DFT results

At the AFQMC on cohesion (against r2SCAN) level, Mg2BaO3 [Immm] shows an auxiliary-field quantum Monte Carlo correction to the cohesive energy of -0.07 eV per atom.
At the AFQMC on cohesion (against r2SCAN) level, β-Si3N4 [P63/m] shows an auxiliary-field quantum Monte Carlo correction to the cohesive energy of 0.07 eV per atom.
According to AFQMC on cohesion (against r2SCAN), Zn2OS [I-42d] has an auxiliary-field quantum Monte Carlo correction to the cohesive energy of -0.01 eV per atom.
According to AFQMC on cohesion (against r2SCAN), MoN2 [P-6m2] has an auxiliary-field quantum Monte Carlo correction to the cohesive energy of 0.29 eV per atom.
According to AFQMC on cohesion (against r2SCAN), ZrAl4Mg2SiN8 [P1] has an auxiliary-field quantum Monte Carlo correction to the cohesive energy of 0.03 eV per atom.
According to AFQMC on cohesion (against r2SCAN), Na2BaSiO4 [I-42m] has an auxiliary-field quantum Monte Carlo correction to the cohesive energy of -0.01 eV per atom.
According to AFQMC on cohesion (against r2SCAN), chalcopyrite BeSiN2 [I-42d] has an auxiliary-field quantum Monte Carlo correction to the cohesive energy of -0.01 eV per atom.
According to AFQMC on cohesion (against r2SCAN), AlGaCu2S4 [I-4] has an auxiliary-field quantum Monte Carlo correction to the cohesive energy of 0.04 eV per atom.
At the AFQMC on cohesion (against r2SCAN) level, Au2BaO2 [I41/amd] shows an auxiliary-field quantum Monte Carlo correction to the cohesive energy of -0.06 eV per atom.
According to AFQMC on cohesion (against r2SCAN), MoB2O6 [Pmn21] has an auxiliary-field quantum Monte Carlo correction to the cohesive energy of -0.11 eV per atom.
According to AFQMC on cohesion (against r2SCAN+rVV10), ZrHPO4F2 [P2] has an auxiliary-field quantum Monte Carlo correction to the cohesive energy of -0.08 eV per atom.
According to AFQMC on cohesion (against r2SCAN), Sc2MgO4 [Fd-3m] has an auxiliary-field quantum Monte Carlo correction to the cohesive energy of -0.04 eV per atom.
According to AFQMC on cohesion (against r2SCAN), Li2O [Fm-3m] has an auxiliary-field quantum Monte Carlo correction to the cohesive energy of 0.05 eV per atom.
At the AFQMC on cohesion (against r2SCAN) level, Be2SiON2 [I-4m2] shows an auxiliary-field quantum Monte Carlo correction to the cohesive energy of -0.06 eV per atom.
At the AFQMC on cohesion (against r2SCAN+rVV10) level, BeNa2S2 [Ibam] shows an auxiliary-field quantum Monte Carlo correction to the cohesive energy of -0.07 eV per atom.
According to AFQMC on cohesion (against r2SCAN), C40 MoSi2 has an auxiliary-field quantum Monte Carlo correction to the cohesive energy of 0.50 eV per atom.
At the AFQMC on cohesion (against r2SCAN) level, Zr3N4 [C2/m] shows an auxiliary-field quantum Monte Carlo correction to the cohesive energy of 0.22 eV per atom.
At the AFQMC on cohesion (against r2SCAN+rVV10) level, wurtzite InP [P63mc] shows an auxiliary-field quantum Monte Carlo correction to the cohesive energy of -0.04 eV per atom.
According to AFQMC on cohesion (against r2SCAN), AlBe2O2N [Cmc21] has an auxiliary-field quantum Monte Carlo correction to the cohesive energy of -0.06 eV per atom.
At the AFQMC on cohesion (against r2SCAN) level, NbTiMg2O5N [P1] shows an auxiliary-field quantum Monte Carlo correction to the cohesive energy of -0.02 eV per atom.
At the AFQMC on cohesion (against r2SCAN) level, Ti2Pb3O7 [I4/mmm] shows an auxiliary-field quantum Monte Carlo correction to the cohesive energy of -0.04 eV per atom.
At the AFQMC on cohesion (against r2SCAN+rVV10) level, Mg3Rb2GeP4 [C222] shows an auxiliary-field quantum Monte Carlo correction to the cohesive energy of -0.12 eV per atom.
According to AFQMC on cohesion (against r2SCAN), CuAu-ordered InCuS2 has an auxiliary-field quantum Monte Carlo correction to the cohesive energy of 0.03 eV per atom.
According to AFQMC on cohesion (against r2SCAN+rVV10), Cs2S2 [Immm] has an auxiliary-field quantum Monte Carlo correction to the cohesive energy of -0.04 eV per atom.